Calculated properties

* Cu at the Σ9 (221)[1-10] symmetric tilt grain boundary in fcc Ir, one solute atom per 0.89 nm²: GGA-PBEsol (remark: the same calculation in r2SCAN missed its lab check) segregation energy from a substitutional site in bulk Ir (negative if bound) (most stable site) -0.22 eV